We ran RPBE on r2SCAN geometries on Bi substituted at the Pd position in non-crystalline Pd80Si20 (average over sites) (remark: not checked against measurements; a learned potential made the glass; some hops differ from the host atom's; sites were chosen for an easy hop of the host's atom) and found that its binding energy to a neighbouring Pd vacancy (positive if they attract) is 0.40 eV. We ran PBEsol on r2SCAN geometries on Zn on Pd's site in amorphous Pd80Si20 (mean over sites) (remark: not checked against measurements; a learned potential made the glass; only 2 sites gave a value; sites were chosen for an easy hop of the host's atom) and found that its binding energy to a neighbouring Pd vacancy (positive if they attract) is -0.02 eV.